Task: estimate the PET-OMat-S (machine-learned potential) result for C15 Cr₂Nb (-1.2% [110] uniaxial strain).
Answer: E_strain 1.067 meV/atom and uniaxial stress (tension positive) -2.036 GPa

Task: estimate the WC result for wurtzite magnesium selenide (+2.4% equibiaxial strain in (101̄0)).
Answer: E_strain 5.770 meV/atom and direction-averaged in-plane stress σ_ip (positive for tension) 1.485 GPa

Task: estimate the GGA-PBEsol result for KCuCl2 (space group I-42d) (+1.5% biaxial strain in the (001) plane, other dimensions held).
Answer: E_strain 2.502 meV/atom and direction-averaged in-plane stress σ_ip (positive for tension) 1.090 GPa

Task: estimate the r²SCAN result for trigonal silver dicyanamide (space group P3₁21) (+1% [11̄00] uniaxial strain).
Answer: E_strain 0.039 meV/atom and uniaxial stress (tension positive) 0.085 GPa

Q: What does LDA give for HfMgN₂ (space group R3̄m) (-0.5% [0001] uniaxial strain)?
A: The E_strain is 0.306 meV/atom and the uniaxial stress (tension positive) is -1.821 GPa.

Task: estimate the r²SCAN result for rutile germanium dioxide (space group P4₂/mnm) (under +1.8% shear between [001] and [100]).
Answer: E_strain 1.496 meV/atom and shear component of the stress tensor 2.849 GPa

Task: estimate the PET-OMat-S+D3(BJ) (machine-learned potential) result for Ga₂In₃P₃Sb₂ (space group R3m) (ε = +3% along [11̄00], all other strain components zero).
Answer: E_strain 5.831 meV/atom and uniaxial stress (tension positive) 2.270 GPa

Task: estimate the GGA-PBEsol result for Hg3ZnTe4 (space group Pm) (-3.6% uniaxial strain along [100]).
Answer: E_strain 8.446 meV/atom and uniaxial stress (tension positive) -2.247 GPa

Task: estimate the LDA result for GaAlAsSb (space group Pmm2) (-2.4% biaxial strain in the (001) plane, other dimensions held).
Answer: E_strain 14.46 meV/atom and direction-averaged in-plane stress σ_ip (positive for tension) -3.947 GPa

Task: estimate the r2SCAN+D3(BJ)-ATM result for Ga₂In₃As₄Sb (space group R3m) (+2% equibiaxial strain in (0001), other strain components zero).
Answer: E_strain 9.078 meV/atom and direction-averaged in-plane stress σ_ip (positive for tension) 2.559 GPa

Task: estimate the PET-OMAD-S (machine-learned potential) result for MoN2 (space group P63/mmc) (+2.4% uniaxial strain along [11-20]).
Answer: E_strain 6.208 meV/atom and uniaxial stress (tension positive) 8.694 GPa

Task: estimate the LDA result for YN (yttrium nitride) (space group P6₃/mmc) (under +1.5% shear between [11̄00] and [112̄0]).
Answer: E_strain 0.209 meV/atom and shear component of the stress tensor 0.270 GPa

Task: estimate the GGA-PBEsol result for SiGe (space group P6₃mc) (+1% equibiaxial strain in (101̄0), other strain components zero).
Answer: E_strain 2.654 meV/atom and direction-averaged in-plane stress σ_ip (positive for tension) 1.959 GPa

Q: What does GGA-PBEsol give for Ga₃InAs₄ (space group Pmm2) (+0.5% equibiaxial strain in (010))?
A: The E_strain is 0.506 meV/atom and the direction-averaged in-plane stress σ_ip (positive for tension) is 0.665 GPa.

Task: estimate the r²SCAN result for ZnAgAsO₄ (space group I4̄) (-0.75% equibiaxial strain in (001)).
Answer: E_strain 0.309 meV/atom and direction-averaged in-plane stress σ_ip (positive for tension) -0.456 GPa

Q: What does rVV10 give for InGaS3 (space group Cmc21) (+1.5% biaxial strain in the (010) plane, other dimensions held)?
A: The E_strain is 4.218 meV/atom and the direction-averaged in-plane stress σ_ip (positive for tension) is 1.888 GPa.